bare (0001) face of beta-Si3N4, N atom (bonded to H, C and Si, and to Si of the surface; donating an H bond to N; N-C 1.56 Å, N-Si 1.93 Å, N-surface Si 1.86 Å) of intact adsorbed SiH2(NHtBu)2, surface coverage 0.67 nm⁻² / HSE06 ΔSCF on r2SCAN+rVV10 geometries (remark: its lab check passed, but had no case like this; the surface is metastable, as it has a lower form; partly dissociated, with a bond stretched by over 18%; at best metastable, as a reacted form is lower) / BE(N 1s) relative to E_vac of the surface prior to adsorption (single-line experimental calibration): 404.79 eV / XPS chemical shift of N 1s from the substrate component: 2.13 eV